First-principles data

* ZnSe in F-43m, (111) surface, 19.6 Å slab, with a stepped cut in a cell of 8.02 × 8.02 Å at 60°, on one of the slab's two faces, for the Se atom 0.81 Å below the outermost atom: DFT-r2SCAN (remark: may depend on the slab's thickness) net Bader charge -0.85 e, nearest Se–Zn separation 2.392 Å